Simulation summary

Formula; Case; Method; Remark; Oxygen-17 quadrupolar coupling C_Q [MHz]; EFG tensor asymmetry
amorphous InGaZnO4 of low density (4.75 g/cm³); "O atom (bonded to 2 In and 2 Zn; to 1 In and 2 Zn without the defect; 2.78 Å from the defect) at an O vacancy holding one H (charge -1; as H on metal; the missing O was bonded to 3 In; nearest metals In at 2.0 Å, In at 2.6 Å, In at 2.9 Å, Zn at 3.1 Å and In at 3.6 Å)"; DFT-r2SCAN; "such values missed their lab check; a learned potential made the glass; metals trap two of the electrons, and in HSE06 such forms are almost never as stable as charge +1; the sign means little, as η is near 1"; 1.67; 0.99